| Formula | Theory | Remark | Work of separation, W_sep [J/m²] |
|---|---|---|---|
| [1-100]-tilt (11-23) symmetric grain boundary in hexagonal close-packed ruthenium | GGA-PBEsol | not checked against measurements | 5.49 |
| the Σ3 (11-1)/(-1-15)[1-10] asymmetric tilt grain boundary in CsCl-type IrAl | r²SCAN | not checked against measurements | 4.27 |
| Σ = 11 (77-1)/(-5-57) asymmetrical tilt boundary about the [1-10] axis in f.c.c. rhodium | RPBE | not checked against measurements; the work of separation may be too high; may not be converged | 3.00 |
| Σ55 (9-52)[11-2] symmetric tilt grain boundary in fcc Ir | RPBE | not checked against measurements | 3.71 |
| Σ57 (227)[1-10] symmetric tilt grain boundary in CsCl-type RhAl | GGA-PBEsol | not checked against measurements | 3.61 |
| Σ59 (3 3 10)[1-10] symmetric tilt grain boundary in bcc W | r²SCAN | not checked against measurements | 5.27 |
| the Σ49 (9-14)[11-2] symmetric tilt grain boundary in bcc Mo | r²SCAN | not checked against measurements | 4.39 |